First-principles data

* hafnium oxide in Pca2_1, #29, F_O–Zr_Hf, charge 0, spin 1/2, on the O site with 3 Hf at a mean 2.10 Å, about C1 symmetry, nucleus: O with 3 Hf at 2.13 to 2.18 Å and 1 Zr at 2.19 Å, 2.19 Å from the atom with the most spin: HSE06 hybrid DFT (remark: the electron may be partly the host's own) isotropic ¹⁷O hyperfine coupling a -2.51 MHz, axial ¹⁷O hyperfine coupling b (A∥ = a + 2b) -6.53 MHz, quadrupole coupling eQVzz/h of ¹⁷O 0.77 MHz, field-gradient asymmetry η 0.82, net spin on the atom (in its Voronoi cell) 0.078 electrons, net p spin on the atom (in its PAW sphere) 0.019 electrons
* alpha-Al2O3 in R-3c, Ca on Al's site next to a vacancy of Al, charge -3, spin 1/2, about C1 symmetry, nucleus: O with 2 Al at 1.79 to 1.83 Å and 1 Ca at 2.07 Å, with the most spin: r2SCAN on HSE06 geometries (remark: in a test radical the isotropic part was over 25% off the all-electron value) isotropic ¹⁷O hyperfine coupling a -109 MHz, axial ¹⁷O hyperfine coupling b (A∥ = a + 2b) -98.5 MHz